First-principles data

Ge(111)–Cl (one Cl per surface Ge) after uptake of 21.7 O per nm², 1.25 nm² supercell by r2SCAN+rVV10 (remark: a rebuilt layer, which a real surface needn't reach; from a provisional projection) -> mean O-Ge ICOHP (added O bonded to 2 Ge, with at least one of those over 0.6 Å above it) -7.78 eV, mean O-Ge bond order ICOBI (added O bonded to 2 Ge, with at least one of those over 0.6 Å above it) 0.77